GaAl2As3 in P3m1, neutral As on the Ga site (As_Ga), pure-element reservoirs, 24-atom supercell | rSCAN (remark: doubtful: it includes the strain energy of another functional's geometry) | E_form: 2.36 eV
tetragonal SrTiO3 in I4/mcm, neutral Ti vacancy, 40-atom cell, from the pure elements | SevenNet-l3i5 (machine-learned potential) | E_form: 14.31 eV